DFT results

formula	space group	case	theory	remark	result
Te2Se(100) surface	C2	10.8 Å film	PBE+D3	-	E_vac − E_CBM 4.07 eV
Janus SnSSe	P3m1	nanosheet, 1 layer	PBE+D3(BJ)	doubtful	ionisation energy 6.28 eV
ordered Ge1.5Si1.5N4	R-3m	Ga-for-Ge substitution (6-fold site), 1 in 6	PBEsol	-	calculated max. energy gap near EF 2.474 eV; calculated electronic gap between occupied and empty levels 0.000 eV
YScN2(100) surface	P4/nmm	10.1 Å film	vdW-DF-cx	-	E_vac − E_CBM 2.59 eV
ordered Sc0.75Ga0.25N(100) surface	I4/mmm	9.0 Å film	LDA	doubtful: it includes the strain energy of another functional's geometry	specific surface energy 1.37 J/m²
TaNb2C3	P-3m1	Sb-for-Nb substitution, 1 in 8	r2SCAN	doubtful: it includes the strain energy of another functional's geometry	substitution energy 5.89 eV
ordered Ga0.8Al0.2Sb	R3m	-	PBEsol	-	cell length a 4.328 angstrom; c 52.87 angstrom; crystallographic density Dx 5.311 g/cm^3; mean NN distance 2.646 angstrom; closest atom–atom distance 2.643 angstrom
ordered W0.5Mo0.5N	P3m1	P-for-N substitution (next to 1 Mo and 3 W), 1 in 18	PBE	-	average DOS within approximately ±0.4 eV of the Fermi level 0.641 states/eV per atom
CuPt-ordered GaAs0.5Sb0.5	-	neutral interstitial Ga, 28-atom cell	PBE	-	displacement d_max of the most displaced host atom 0.164 angstrom
fluorite-type SrCl2(110) surface	Fm-3m	17.1 Å film	r2SCAN	-	mean NN distance 2.974 angstrom; z_max − z_min of the slab's atomic positions 14.97 angstrom; closest atom–atom distance 2.877 angstrom
ScNbS2Se2	P3m1	neutral vacant Sc site, 24-atom cell	LDA	-	average DOS within approximately ±0.4 eV of the Fermi level 0.652 states/eV per atom
rock-salt CaSe	Fm-3m	(110) surface, 12.5 Å film	MS2	doubtful: it includes the strain energy of another functional's geometry	specific surface energy 0.88 J/m²